Formula; Space group; System; Theory; Remark; Result
Mg4Te3S; Pmm2; holes; HSE06+SOC; -; "thermopower at 600 K for a doping level of 1e+18 cm⁻³ 602 μV K⁻¹; thermopower at 600 K for a doping level of 1e+19 cm⁻³ 404 μV K⁻¹; thermopower at 600 K for a doping level of 1e+20 cm⁻³ 206 μV K⁻¹; thermopower at 600 K for a doping level of 1e+21 cm⁻³ 54 μV K⁻¹"
Pt3In2; P63/mmc; at a temperature of 600 K; r2SCAN; "metallic, and in good metals electrons carry most of the heat; the lattice part leaves out scattering by electrons, so may be too high"; "a-axis lattice thermal conductivity 1.4 W/(m K); b-direction phonon thermal conductivity kph 1.4 W/(m K); phonon thermal conductivity parallel to c 0.98 W/(m K)"
RbLaF4; Pnma; -; r2SCAN; -; ΔEf -4.01 eV atom⁻¹
samarium oxide fluoride; Pnma; at a temperature of 300 K; r2SCAN; -; "50% quantile of the κL-weighted phonon frequency distribution 68 cm⁻¹; 90% quantile of the κL-weighted phonon frequency distribution 289 cm⁻¹"